First-principles data

triclinic Os2W3Cr3S8 (space group P1) by HSE06 → energy of mixing from W3OsS4 and Cr3OsS4 in the P-1 structure -18.04 meV/atom